Calculated properties

| crystal | functional | remark | edge-diffusion jump rate per path along the base of the step at 25 °C [s⁻¹] | edge-diffusion jump rate per path along the base of the step at 100 °C [s⁻¹] | edge-diffusion jump rate per path along the base of the step at 250 °C [s⁻¹] | edge-diffusion jump rate per path along the base of the step at 400 °C [s⁻¹] |
|---|---|---|---|---|---|---|
| lone Nb adatom at a step of Au(100) whose edge runs along a close-packed row | transition-state theory on PBEsol | the same calculation in r2SCAN+rVV10 missed its lab check on barriers; the adatom is metastable, as it's lower once it enters or rearranges the surface; the prefactor is assumed, and may be tenfold off | 21000 | 1.3e+06 | 1.6e+08 | 2.5e+09 |
| a single Ir adatom at a close-packed step of Ni(100) | transition-state theory on r²SCAN+rVV10 with RPBE's prefactor | this method missed its lab check on barriers; the adatom is metastable, as it's lower once it enters or rearranges the surface | 48 | 7000 | 2.1e+06 | 4.8e+07 |